| Formula | Theory | Remark | Shortest distance to an Ru atom at the transition state of the lowest-barrier hop [angstrom] | Δz from the clean surface's topmost atom, at the saddle point of the hop with the lowest activation energy [angstrom] | q_Bader at the saddle point of the easiest hop [e] | Adatom spin moment magnitude (Hirshfeld) at the lowest-barrier hopping saddle point [Bohr magnetons] |
|---|---|---|---|---|---|---|
| a single W adatom on Ru(0001) with Mg in a quarter of its top layer | PBEsol | the added element's arrangement is assumed | 2.19 | 1.09 | 0.12 | 0.00 |